Computed values

YAg2In in Fm-3m, (110) surface, 4.9 Å film
functional: LDA
remark: doubtful: it includes the strain energy of another functional's geometry
surface energy σ: 1.26 J m-2

FeHfScMg(110) in #99, 6.5 Å thick film
functional: r²SCAN
surface energy σ: 1.48 J m-2

SnAu3Sb2(100) in #139, 8.0 Å thick film
functional: GGA-PBEsol
surface energy σ: 0.75 J m-2

rock-salt thulium monosulfide(001), 5.5 Å thick film
functional: r²SCAN
surface energy σ: 0.83 J m-2

BiCuBa(11-20) in #187, 9.3 Å thick film
functional: r2SCAN+SOC
surface energy σ: 0.63 J m-2

Co2BaF6(11-20) in #162, 8.0 Å thick film
functional: GGA-PBEsol
surface energy σ: 0.47 J m-2

Nb2TaTiN4(110) in #99, 10.8 Å thick film
functional: r²SCAN
surface energy σ: 1.41 J m-2

V2Ti3C5(010) in #12, 6.3 Å thick film
functional: PET-OMAD-S (machine-learned potential)
surface energy σ: 1.80 J m-2

In2Hf(001) in #141, 20.1 Å thick film
functional: MS-B86bl
remark: doubtful: it includes the strain energy of another functional's geometry
surface energy σ: 1.16 J m-2

Ag2K(10-10) in #194, 9.9 Å thick film
functional: PET-MAD-S 1.6 (machine-learned potential)
surface energy σ: 0.33 J m-2

SnGaAu2La(100) in #129, 9.1 Å thick film
functional: GGA-PBEsol
surface energy σ: 1.07 J m-2

Cu2SbTe3(010) in #9, 7.3 Å thick film
functional: r²SCAN
surface energy σ: 0.10 J m-2

Sc2SbS(11-20) in #160, 3.7 Å thick film
functional: HSEsol
remark: doubtful: it includes the strain energy of another functional's geometry
surface energy σ: 0.85 J m-2

VTi2HfO8(001) in #71, 9.9 Å thick film
functional: HSE06
remark: doubtful: it includes the strain energy of another functional's geometry
surface energy σ: 0.77 J m-2

AuTa4SiC2(11-20) in #187, 4.8 Å thick film
functional: r²SCAN
surface energy σ: 2.50 J m-2

Na2TiO3 in C2/c, (001) surface, 10.0 Å film
functional: GGA-PBEsol
surface energy σ: 0.95 J m-2